PET-OMat-S (machine-learned potential) gives SnPbGe2Se2S2 in Pm (remark: doubtful: it includes the strain energy of another functional's geometry) an energy of mixing from SnPbGe2Se4 and SnPbGe2S4 in the Pm structure of -10.07 meV/atom.